Computed values

Formula  Space group  System  Method  Remark  Result
NaScS2  #166  p-type carriers  HSE06+SOC  -  thermopower at 600 K for a doping level of 1e+18 cm⁻³ 637 μV K⁻¹; thermopower at 600 K for a doping level of 1e+19 cm⁻³ 440 μV K⁻¹; thermopower at 600 K for a doping level of 1e+20 cm⁻³ 252 μV K⁻¹; thermopower at 600 K for a doping level of 1e+21 cm⁻³ 92 μV K⁻¹
Sb2Se2S  #160  n-type carriers  r2SCAN+SOC  The undoped crystal's own electrons and holes change the coefficient by 10 μV/K or more up to 10¹⁸ per cm³ at 600 K and up to 10¹⁹ at 900 K, and the second set's often at heavier doping and lower temperature too. Those values hang on the gap, and on giving electrons and holes the same relaxation time. r2SCAN usually makes a gap too narrow. HSE06 gives these bands a gap of 0.55 eV  thermopower at 600 K for a doping level of 1e+18 cm⁻³ -266 μV K⁻¹; thermopower at 600 K for a doping level of 1e+19 cm⁻³ -261 μV K⁻¹; thermopower at 600 K for a doping level of 1e+20 cm⁻³ -115 μV K⁻¹
Ca(HF2)2  #70  p-type carriers  r2SCAN+SOC  The holes are so heavy that they may hop rather than move in bands, which the calculation assumes  thermopower at 600 K for a doping level of 1e+18 cm⁻³ 847 μV K⁻¹; thermopower at 600 K for a doping level of 1e+19 cm⁻³ 649 μV K⁻¹; thermopower at 600 K for a doping level of 1e+20 cm⁻³ 451 μV K⁻¹; thermopower at 600 K for a doping level of 1e+21 cm⁻³ 260 μV K⁻¹
CaAl2Sb2O7  #155  p-type carriers  HSE06+SOC  -  thermopower at 600 K for a doping level of 1e+18 cm⁻³ 679 μV K⁻¹; thermopower at 600 K for a doping level of 1e+19 cm⁻³ 481 μV K⁻¹; thermopower at 600 K for a doping level of 1e+20 cm⁻³ 287 μV K⁻¹; thermopower at 600 K for a doping level of 1e+21 cm⁻³ 122 μV K⁻¹